Calculated properties

Crystal	System	Method	Remark	Result
reaction Ru(PhEt)(chd)* → Ru(cyclo[CH2CHCHCHCHCH])(PhEt)* + H* on Ru(0001) precovered with 7.5 CO per nm²	1.59 nm² cell, PhEt: ethylbenzene, chd: 1,3-cyclohexadiene	optB88-vdW//rev-vdW-DF2	the same calculation in rev-vdW-DF2 missed its lab check on clean surfaces' barriers; any barrier to entering the layer is left out	E_TS relative to the gas-phase reactant -1.39 eV
transfer of one hydrogen atom from CH3CH2OH* to the surface, leaving CH3CHOH*, on Mo(110) initially covered with 2.3 Cp rings/nm²	simulation cell of 1.75 nm² in the surface plane	r2SCAN+rVV10//rev-vdW-DF2	the same calculation in rev-vdW-DF2 missed its lab check on clean surfaces' barriers; any barrier to entering the layer is left out	E_TS relative to the gas-phase reactant -0.08 eV
the reaction CoH(PF3)4* → Co(PF3)4* + H* on Co/Si-terminated CoSi(100) precovered with 2.6 N(CH3)2 per nm²	1.56 nm² cell	RPBE//rev-vdW-DF2	-	E_TS relative to the gas-phase reactant 1.72 eV
CH3CH(CH3)OH(ads) → CH3CH(CH3)O(ads) + H(ads) on Ir(111) at a CO precoverage of 7.8 nm⁻²	simulation cell of 1.03 nm² in the surface plane	optB88-vdW//rev-vdW-DF2	the same calculation in rev-vdW-DF2 missed its lab check on clean surfaces' barriers; the layer rearranges into a higher form than its reference, and a lower one may exist; any barrier to entering the layer is left out	E_TS relative to the gas-phase reactant 0.19 eV
reaction SiH3CH3* → CH3* + SiH3* on Ru/Si-terminated CsCl-type RuSi(110) precovered with 7.2 Cl per nm²	simulation cell of 0.97 nm² in the surface plane	RPBE//rev-vdW-DF2	the barrier may be too high, as the path starts above the reactants' lowest state; the surface itself rearranges; the layer rearranges into a higher form than its reference, and a lower one may exist	E_TS relative to the gas-phase reactant 2.01 eV; ΔE_a,app (covered − clean), with gas-phase reference states 1.40 eV
the reaction Zn(C2H5)2* → Zn(C2H5)* + C2H5* on Rh(111) precovered with 5.0 C2H5 per nm²	1.01 nm² cell	rev-vdW-DF2	this method missed its lab check on clean surfaces' barriers; the saddle has no imaginary mode on a rigid slab; getting through the layer probably has a higher barrier; the saddle is mainly another motion than the bond's breaking	E_TS relative to the gas-phase reactant -0.39 eV
dissociation of adsorbed Si3H8 into adsorbed SiH3SiH2 and SiH3 on the Si-terminated (112) surface of tetragonal WSi2 carrying 6.4 Br atoms per nm²	simulation cell of 1.24 nm² in the surface plane	RPBE//rev-vdW-DF2	the layer has a lower arrangement that the search missed; the surface itself rearranges; the layer rearranges into a higher form than its reference, and a lower one may exist; DFT didn't follow the whole path	E_TS relative to the gas-phase reactant 3.28 eV; ΔE_a,app (covered − clean), with gas-phase reference states 2.27 eV
the reaction Ni(tmeda)Cl2* → Ni(tmeda)Cl* + Cl* on Ni/Si-terminated NiSi(111) precovered with 2.6 Si per nm²	1.54 nm² cell, tmeda: tetramethylethylenediamine	rev-vdW-DF2	this method missed its lab check on clean surfaces' barriers; the surface itself rearranges; further bonds break past the saddle	E_TS relative to the gas-phase reactant -1.71 eV